Task: estimate the DFT (r2SCAN) result for Pca2₁ ZrO2 with 6.25% C on the cation sites (stress-free, one quasi-random Zr30C2O64 cell, uniform polarization reversal with oxygen crossing the cation planes, through Pbcm) (remark: not checked against measurements).
Answer: ferroelectric switching barrier 199.9 meV per formula unit, relative energy of the reversed state (initial state = 0, dopants not redistributed) 0.1 meV per formula unit and Ps along c (ΔP/2) 71.9 μC cm⁻²

Q: What does HISS + transition-state theory with a kT/h prefactor give for an ordinary Si-Si bond close to the interface of SiO2 with Si0.5Ge0.5(001) coherently strained to Si (1.6 Å into the Si0.5Ge0.5 from interface 1, total charge 0, reaction: among the atoms of Si-Si + H2O, a step that breaks Si-Si and O-H and forms Si-O, Si-H and Si-O) (remark: one path at one site in one model; a more direct path may be much lower; not checked against measurements)?
A: The log10 kf (kf in s⁻¹, ZPE-corrected) at 125 °C is -20.1, the log10 kf (kf in s⁻¹, ZPE-corrected) at 400 °C is -6.4, the log10(k_reverse [s⁻¹]) at 125 °C, incl. ZPE is -17.2 and the log10(k_reverse [s⁻¹]) at 400 °C, incl. ZPE is -4.7.

Task: estimate the hybrid DFT (HSE06) result for an N atom (bonded to 3 Ga at 1.94 to 1.98 Å and 1 Al at 1.99 Å; 2.4 Å from the defect's centre; 0.7 Å into the GaN from the interface at the N face (000-1) of GaN) at interstitial H (charge -1; 2.2 Å into the GaN from the interface at the N face (000-1) of GaN) in a stack of Al2O3 on (0001) GaN (remark: one small model of the interface; the glass has partly ordered).
Answer: IAO-derived net atomic charge q(N) in the ground state -0.89 e

Task: estimate the RPBE on rescaled rev-vdW-DF2 geometries result for Mg in place of one Mo atom 4.6 Å below the Mo(100) surface (remark: the same calculation in rev-vdW-DF2 missed its lab check on pure metals; run without spin, though it may be magnetic).
Answer: energy to replace one molybdenum atom with magnesium using the elemental solids as reservoirs 1.25 eV

Task: estimate the B2GP-PLYP-D3(BJ)//ωB97X-D3(BJ) result for the gas-phase dissociative electron attachment e⁻ + n-C5H12 → CH3CH2CH2CH2CH2⁻ + H (parent molecule: pentane) (remark: not checked against measurements).
Answer: thermochemical threshold Eth(0 K) 4.33 eV

Q: What does transition-state theory on r²SCAN+rVV10 give for the reaction O-H* + Mo(PhEt)2 → O-Mo(PhEt)(PhEt·H)* (Mo(PhEt)2 = bis(ethylbenzene)molybdenum) at a full inhibitor layer of bis(dimethylamino)dimethylsilane (bound by SiMe2(NMe2)2 + H* → SiC4H12N* + C2H7N; 1.8 per nm²), less one molecule per cell, on amorphous Al2O3 with 7.2 OH per 100 Å² of surface (1.11 nm² cell, gas at 10 Pa) (remark: not checked against measurements; an unconfirmed saddle; crowded by its periodic images; one patch of a glass that a learned potential made; the slab has a lower form; with estimated vibrations)?
A: The Arrhenius activation energy at 250 °C, relative to the adsorbed state is 1.61 eV, the base-10 logarithm of the Arrhenius A factor for reaction from the adsorbed precursor state in s⁻¹ at 250 °C is 12.2, the common logarithm of the forward reaction rate coefficient (per second, from the adsorbed state) at 250 °C is -3.3 and the log₁₀ of the forward reaction rate per surface site (s⁻¹) at 250 °C, back reaction ignored is -5.8.

Task: estimate the DFT (r2SCAN) result for an interstitial O atom in orthorhombic NiSi [Pnma, no. 62] (in the lowest form on its migration path) (remark: a rival form or path lies close; not checked against measurements).
Answer: P_min, lowest principal value of the elastic dipole tensor Pij (P > 0 for expansion) 11.7 eV, intermediate eigenvalue of the elastic dipole tensor (positive for lattice expansion) 14.5 eV and P1 (elastic dipole principal values ordered P1 ≥ P2 ≥ P3, positive for dilatation of the crystal) 15.1 eV

Task: estimate the transition-state theory on optB88-vdW//r²SCAN+rVV10 result for the reaction O-H* + HfI4 → O-HfI3* + HI on hydroxylated monoclinic ZrO2(-111) with 4.5 bridging OH nm⁻² (1.33 nm² cell, gas at 10 Pa) (remark: not checked against measurements; other bonds change too).
Answer: kB T² d ln k_des/dT for the gaseous product at 250 °C 0.53 eV and log10 k_des (k_des in s⁻¹) for the gaseous product at 250 °C 10.1

Task: estimate the DD-RSH-CAM result for Na at the Si position in zinc-blende GeSi [F-43m, no. 216] (remark: a further charge may be stable).
Answer: highest stable charge state 1 e and lowest thermodynamically stable charge state -2 e

Task: estimate the ωB97M-V//r²SCAN+rVV10 result for HNEtMe adsorbed on amorphous SiO2 with 4.1 OH per nm² (coverage 0.69 per nm², intact) (remark: the same calculation in r2SCAN+rVV10 missed its lab check; one small patch, and a learned potential made the glass; the surface is metastable, as it has a lower form; at best metastable, as a reacted form is lower in r2SCAN+rVV10).
Answer: energy of adsorption, negative when adsorption is favorable -1.02 eV

Task: estimate the transition-state theory on optB88-vdW//r²SCAN+rVV10 result for a full inhibitor layer of pyridine (bound by pyridine → pyridine*) on clean (0001) surface of ruthenium (1.57 nm² cell, 2.5 molecules per nm²) (remark: r2SCAN+rVV10 missed its lab check on layers' densities and losses).
Answer: lg(k_des/s⁻¹), molecular desorption, T = 150 °C -3.5, lg(k_des/s⁻¹), molecular desorption, T = 250 °C 0.6, lg(k_des/s⁻¹), molecular desorption, T = 350 °C 3.3 and lg(k_des/s⁻¹), molecular desorption, T = 450 °C 5.3

Q: What does rev-vdW-DF2//r²SCAN+rVV10 give for the reaction Ni(hfac)* + Cl* → Ni vacancy + NiCl(hfac)(g) at a top Ni atom (originally bonded to 5 Cl) on (10-14) facet of NiCl2 (1.44 nm² cell) (remark: not checked against measurements)?
A: The desorption energy (E_des) of the etch product is 2.15 eV.

Q: What does r²SCAN with HSE06 band edges give for an interstitial Cr atom in zinc-blende AlAs (in the growth that favours it most, with chemical potentials relative to the elements of -0.02 eV for Cr) (remark: a lower state may be missing; the defect may not keep this charge in a larger cell; an unsure finite-size correction; not checked against measurements)?
A: The formation energy E_f of the defect with charge +3 for a Fermi level at the top of the valence band is 0.95 eV.

Task: estimate the r²SCAN+rVV10 result for the etch step (*Si)GeBr3 + Br(g) → *Si• + GeBr4(g) (Br• breaking the last Ge-Si back bond, from the Ge side) on Si(111) with every top Si atom bearing a single H (1.15 nm² cell) (remark: the saddle covers only a later part of the step).
Answer: zero-point correction to the activation barrier from the adsorbed state -0.02 eV

Task: estimate the hybrid DFT (HSE06) result for F migration by the interstitial mechanism in ZrSiO4 [I41/amd] (path: the lowest for long-range travel along one line, charge -1) (remark: a rival form or path lies close; not checked against measurements).
Answer: minimum eigenvalue of ΔPij = Pij(saddle) − ⟨Pij(ground state)⟩, averaged over orientations, P being the elastic dipole tensor (positive for expansion) -4.4 eV, intermediate principal value of the saddle-point elastic dipole tensor relative to the orientation-averaged ground state (positive = expansive) 0.6 eV and maximum eigenvalue of the elastic dipole difference P_saddle − ⟨Pgs⟩, with ⟨ ⟩ the average over orientations (positive = expansive) 3.3 eV

Q: What does DFT (r2SCAN) give for F at the Σ3 (112)[1-10] symmetric tilt grain boundary in bcc W (most stable site, one solute atom per 0.74 nm²)?
A: The shortest F-W distance from the solute is 2.13 Å, the q_Bader of the F solute is -0.79 e and the fluorine solute atomic volume from Voronoi analysis is 15.4 Å3.

Q: What does ωB97M-V//ωB97X-D3(BJ) give for the gas-phase ligand exchange Rh(C2H4)2Cp + AlCl3 → Rh(C2H4)2Cl + AlCpCl2 (remark: not checked against measurements; a lower saddle may exist)?
A: The 298 K enthalpy of the transition structure for elementary step 1 of 2 on the singlet PES relative to infinitely separated reactants is 5.3 kJ mol⁻¹.

Q: What does PBEsol ΔSCF on r²SCAN+rVV10 geometries give for a surface Ru atom (bonded to H, 6 Al and 4 Ru, and to C of the adsorbate; 0.1 Å above the adsorbate-free surface's top heavy atom) beside reacted SiMe3Cl (split into C2H6Si (on Ru), CH3 (on Ru) and Cl (on Al and Ru)) on clean RuAl(110) surface (coverage 1.00 per nm²) (remark: its lab check passed, but had no case like this; other products may be lower)?
A: The ΔEB(Ru 3d5/2) relative to the substrate line is 0.10 eV.

Task: estimate the self-consistent HSE06 on r²SCAN+rVV10 geometries result for a shorted capacitor of polar (Pca21) HfO2 (001) between Si-ended NiSi2(001) electrodes (8 cation planes thick, fluorite-type NiSi2 strained to fit the film, abrupt single-domain model, polarization counted from cubic fluorite) (remark: not checked against measurements; the electrode is strained by up to 6.7%; an electrode reconstructed; a hybrid is unreliable in the metal).
Answer: normal component of the electric field within the film (negative if directed against the polarisation) -2.3 MV/cm

Q: What does RPBE//rev-vdW-DF2 give for the deposition of solid Ir from IrH(PF3)4 vapor and 1/4 equiv of CH3CH2I gas with release of 4 PF3, 1/2 CH4 and 1/4 HI as gases (remark: this method missed its lab check, putting depositions too far uphill)?
A: The electronic energy change of the reaction, ΔE is 1.36 eV, the Gibbs free energy of reaction at 200 °C and 1 bar partial pressure of each gas is -1.50 eV, the Gibbs free energy of reaction at 300 °C and 1 bar partial pressure of each gas is -2.04 eV and the Gibbs free energy of reaction at 400 °C and 1 bar partial pressure of each gas is -2.57 eV.

Q: What does PBEsol on HSE06 geometries give for the H-H pair (H_i–H_i) in wurtzite AlN [P6_3mc, no. 186] (charge -1, spin 1/2, about C3v symmetry, nucleus: Al with 4 N at 1.84 to 1.91 Å, 3.97 Å from the atom with the most spin, mean of 3 alike) (remark: this charge is never the stable one; the isotropic part lacks core polarization)?
A: The ²⁷Al Fermi contact coupling A_iso is 47.8 MHz and the ²⁷Al anisotropic hyperfine constant b (A∥ = a + 2b) is 4.10 MHz.

Q: What does LAK on r²SCAN+rVV10 geometries give for 2H-MoSe2 (P63/mmc) with Ta on 2% of the Mo sites (3.2×10²⁰ cm⁻³) (bulk layered crystal, periodic array of neutral dopants, at the undoped r2SCAN+rVV10 lattice, no spin-orbit coupling) (remark: not checked against measurements)?
A: The penetration of the Fermi level into the valence band of the impurity-free host with as many holes in a uniform negative background is 0.182 eV.

Q: What does ωB97M-V//ωB97X-D3(BJ) give for the gas-phase ion-pair formation e⁻ + V(OiPr) → V⁺ + OiPr⁻ + e⁻ (remark: not checked against measurements)?
A: The thermochemical threshold Eth(0 K) is 8.68 eV.

Task: estimate the DLPNO-CCSD(T)/CBS//B3LYP-D4 plus ωB97M-V/SMD solvation result for the aqueous cleavage of the Si-Si bond of SiH2-SiH2 in the ring SiH2(SiH2)4 (a cluster model of amorphous silicon) by F⁻ (3 further explicit waters, etchant at 1 mol/L, associative path) (remark: this method missed its lab check).
Answer: Δ‡G at 25 °C (greatest increase from the reactants or any preceding local minimum) 95.4 kJ mol⁻¹ and log10 of the per-bond transition state theory rate in s⁻¹ at 25 °C in 1 M etchant -3.9

Task: estimate the hybrid DFT (HSE06) result for F at the O position in bixbyite Sc2O3 (in its lowest form at each charge) (remark: not checked against measurements).
Answer: (0/1-) CTL above the VBM 5.37 eV, pressure dependence of the (0/-1) level above EV, d(ET − EV)/dP 22 meV/GPa and pressure coefficient of the depth of the (0/-1) charge transition level below the conduction band edge -13 meV/GPa

Task: estimate the r²SCAN ΔSCF on r²SCAN+rVV10 geometries result for a Ti atom (bonded to 4 I, and to N of the surface) of intact adsorbed TiI4 on Si3N4(0001) (β phase, NH2: 6.0 nm⁻², NH: 6.0 nm⁻²) (coverage 0.67 per nm²) (remark: its lab check passed, but had no case like this; its calibration, in a metal, may not carry over; a bond of the surface opens; less sure, as electrons probably drifted into a level that the hole pulls down; less sure for a transition metal in a compound).
Answer: Ti 2p3/2 binding energy (referenced to the vacuum level of the adsorbate-free surface, calibrated to one measured line) 460.11 eV

Q: What does PBEsol on rescaled r²SCAN geometries give for a free-standing 0.48 nm thick (111) film of Ta [Im-3m] (5 atomic layers) (remark: functionals differ widely on its moments)?
A: The largest local magnetic moment on any atom is 0.00 μB.

Task: estimate the rev-vdW-DF2 result for Al(CH3CH(CH3)O)* → Al* + CH3CH(CH3)O* on Al-terminated Al3Ti(110) (remark: this method puts whole depositions too far uphill).
Answer: reaction energy for separately adsorbed reactants and products -0.09 eV

Q: What does LAK on r²SCAN geometries give for a Ga atom (bonded to 4 O; 3.33 Å from the defect) at an O vacancy (charge 0; the missing O was bonded to 3 In and 1 Zn; nearest metals Zn at 1.7 Å, In at 1.8 Å, In at 2.6 Å, In at 3.1 Å and In at 3.3 Å) in amorphous InGaZnO4 quenched at 3 K/ps (remark: such values missed their lab check; a learned potential made the glass)?
A: The ⁷¹Ga quadrupolar coupling constant C_Q is 8.7 MHz.

Q: What does DFT (PBEsol) give for TiO2 with a rutile-type crystal structure ((101) film at +1% biaxial strain, space group P1, the ideal rutile cell's axes) (remark: the same calculation in PBEsol on the r2SCAN+rVV10 structure missed its lab check; its symmetry isn't settled)?
A: The optical dielectric constant along the a axis is 7.04, the ε∞ (E ∥ b) is 7.07 and the high-frequency dielectric constant along c is 8.71.

Task: estimate the transition-state theory with Eckart tunneling on ωB97M-V//ωB97X-D3(BJ) result for the gas-phase conversion of TiBr4 to Ti(OOH)Br3 via protonolysis by H2O2 with release of HBr (remark: this method missed its lab check on rates).
Answer: common logarithm of the limiting high-pressure reaction probability per collision at 100 °C -8.0, common logarithm of the limiting high-pressure reaction probability per collision at 200 °C -7.4, common logarithm of the limiting high-pressure reaction probability per collision at 300 °C -7.0 and common logarithm of the limiting high-pressure reaction probability per collision at 400 °C -6.6

Task: estimate the r²SCAN + spin-orbit coupling result for Ni2GeP [Pbcm, no. 57] (r2SCAN structure, axes c < b < a).
Answer: ρ₀λ product along a (constant mean free path approximation) 12.7 ×10⁻¹⁶ Ω m², ρ₀λ product along b (constant mean free path approximation) 9.43 ×10⁻¹⁶ Ω m², ρ₀λ product along c (constant mean free path approximation) 9.75 ×10⁻¹⁶ Ω m² and ρ0λ from the directionally averaged conductivity in the constant-mean-free-path approximation 10.4 ×10⁻¹⁶ Ω m²